| compound | space group | case | theory | remark | result |
|---|---|---|---|---|---|
| rearranged form of amorphous SiO2 with F | - | one impact of a neutral 15 eV Ar atom, incident along the normal, on a line that passes 0.56 Å from F 1.4 Å below the top and 0.92 Å from Si 2.3 Å below the top, slab at 0 K | r2SCAN molecular dynamics | one trajectory, not a mean; a learned potential made the glass | maximum depth d_max of Ar below the topmost host atom (negative above it) 1.11 Å; minimum over time of the distance from the projectile to the nearest F atom 1.75 Å; minimum over time of the distance from the projectile to the nearest O atom 2.33 Å; minimum over time of the distance from the projectile to the nearest Si atom 2.09 Å |
| the gas-phase reaction SnCl3(OMe) → SnCl2(OMe) + Cl | - | - | CCSD(T)//PBE0-D3(BJ) | - | bond dissociation enthalpy, ΔH_298 350.7 kJ mol⁻¹ |
| InGaZnO4 (amorphous, low density, 5.24 g/cm³) | - | O atom (bonded to 2 In, 1 Ga and 1 Zn; 2.79 Å from the defect) at an O vacancy (charge +2; the missing O was bonded to 2 In and 2 Zn; nearest metals Zn at 2.3 Å, In at 2.5 Å, Zn at 3.1 Å, Ga at 3.3 Å and In at 3.3 Å) | r²SCAN | such values missed their lab check; a learned potential made the glass | ¹⁷O quadrupolar coupling constant C_Q -1.68 MHz; asymmetry ηQ of the quadrupole coupling tensor 0.61 |
| Ce-alloyed anatase TiO2 with 1 Ce on the Ti sublattice per 8 formula units | - | vanishing stress tensor | r2SCAN+rVV10 | this method missed its lab check; these methods wrongly put other TiO2 phases below rutile | energy relative to rutile -3.2 meV per formula unit |
| binding of the C2H3N4⁻ anion to [Cu(H2O)6]²⁺ yielding [Cu(C2H4N4)(OH)(H2O)3]⁺ + 2 H2O in water | - | ligand, in any protonation state: 3-amino-1,2,4-triazole | r2SCAN-D4/SMD//B3LYP-D4 with 12 explicit outer waters | the same calculation in ωB97M-V/SMD missed its lab check; the method's mean absolute error on like measurements is 1.9 log units | decadic logarithm of the complexation constant at 25 °C 11.0 |
| gas-phase ion-pair formation e⁻ + HfF4(NMe3) → HfF4⁻ + NMe3⁺ + e⁻ | - | - | ωB97M-V//ωB97X-D3(BJ) | not checked against measurements | thermochemical threshold at 0 K 8.59 eV |
| Rh3 Sc1 | Pm-3m | single-crystalline, (111) top surface, in-plane current with I ⟂ [10-1], specularity parameter p = 0 at all surfaces | r2SCAN + a Boltzmann size-effect model | not checked against measurements; its bulk resistivity comes from a calculation that missed its lab check | line resistivity at 295 K (5 nm CD, aspect ratio 1) 29.2 μΩ-cm; line resistivity at 295 K (10 nm CD, aspect ratio 1) 21.6 μΩ-cm; line resistivity at 295 K (20 nm CD, aspect ratio 1) 17.7 μΩ-cm |
| Si(111) with one F bonded to every outermost Si atom | - | etch step (*Si)SiF3 + F2(g) → *SiF + SiF4(g) (F2 breaking the last Si-Si back bond; once the site has reacted with 2 F2), 1.15 nm² supercell | HSE06-D3(BJ)//r2SCAN+rVV10 | not checked against measurements; an adsorbed atom starts beneath the surface; other bonds change too | reaction energy to the adsorbed products, referenced to the separated reactants, excluding desorption -7.13 eV |
| gas-phase reaction MoOF4 + Si(NH2)(OSiH3)3 → Mo(NHSi(OSiH3)3)(OH)F4 | - | second reactant: a molecular model of an amino group on oxide; surface modeled: silicon oxynitride | ωB97M-V//ωB97X-D3(BJ) | not checked against measurements | ΔrH(298 K) 53.2 kJ mol⁻¹; reaction free energy ΔG at 100 °C and 1 bar 129.0 kJ mol⁻¹; reaction free energy ΔG at 200 °C and 1 bar 149.9 kJ mol⁻¹; reaction free energy ΔG at 300 °C and 1 bar 170.7 kJ mol⁻¹; reaction free energy ΔG at 400 °C and 1 bar 191.4 kJ mol⁻¹ |
| dissociation of adsorbed hfac into CF3C(O)CC(CF3)O* and H* on Ir(111) | - | hfac: hexafluoroacetylacetonate | harmonic transition-state theory on r2SCAN+rVV10//rev-vdW-DF2 | the same calculation in rev-vdW-DF2 missed its lab check on barriers | log10 of the forward rate constant in s⁻¹ at 200 °C 7.4; log10 of the forward rate constant in s⁻¹ at 300 °C 8.5; log10 of the forward rate constant in s⁻¹ at 400 °C 9.3; log10 of the site-normalized backward rate constant in s⁻¹ at unit coverages, 300 °C 6.3 |
| hydroxylated monoclinic ZrO2(-111) with 4.5 bridging OH nm⁻² | - | reaction [C6H6N]* + Hf(NMe2)4 → NMe2* + [C6H6N]Hf(NMe2)3* (Hf(NMe2)4 = tetrakis(dimethylamido)hafnium) at a full inhibitor layer of aniline (bound by aniline + OH* → C6H6N* + H2O; 2.3 per nm²), surface cell area 1.33 nm² | optB88-vdW//r2SCAN+rVV10 | not checked against measurements; from a constrained structure, not a true saddle; the top may be a constrained point on the way into the layer | transition-state energy relative to the separated reactants -0.70 eV |
| polar o-ZrO2 co-doped on the cation sublattice with Gd (12.5%) and Ta (12.5%) | - | fully relaxed, single Zr24Gd4Ta4O64 SQS | LDA | not checked against measurements | lattice parameter a 5.226 Å; b-axis length 5.041 Å; unit-cell edge c 5.057 Å |
| Mo (molybdenum) | Im-3m | kink in a step parallel to the [001] direction on the (110) facet, from the unreconstructed (14 7 -1) vicinal surface, kink spacing 10.9 Å, terrace width 6.6 Å | LDA on rescaled PBEsol geometries | the same calculation in r2SCAN+rVV10 missed its lab check; not converged with the slab's thickness or the k-mesh; negative in at least one functional, perhaps from numerical error or the kinks' interaction | kink formation energy Ek 5 meV |
| rutile magnesium fluoride | - | Sn_Mg center | r2SCAN with HSE06 band edges | a charge may not be stable; such peaks were too low in GaN | free-to-bound emission peak (radiative electron capture, initial q = +1) 2.90 eV |
| B-doped (11-24)[1-100] symmetric tilt GB in hcp Ru | - | most energetically favourable site, 1 impurity atom per 0.65 nm² | r²SCAN | - | shortest B-Ru distance from the solute 2.15 Å; Bader charge of the B solute -0.14 e; volume of the Voronoi polyhedron around the B solute 10.2 Å^3 |
| bare α-Al2O3(0001) | - | recoil ejection of Al from the surface, outermost Al atom with 3 Al-O bonds to the surface, recoil along the outward surface normal, 1.37 nm² cell, 0 K | r2SCAN molecular dynamics | not checked against measurements; from the kinematics of one elastic head-on hit from behind, so not a sputtering threshold | minimum incident He ion energy to reach the recoil threshold 37.6 eV; minimum incident Ne ion energy to reach the recoil threshold 17.3 eV; minimum incident Ar ion energy to reach the recoil threshold 17.6 eV; minimum incident Kr ion energy to reach the recoil threshold 22.9 eV; minimum incident Xe ion energy to reach the recoil threshold 29.9 eV; min. e-beam energy for threshold recoil 177 keV |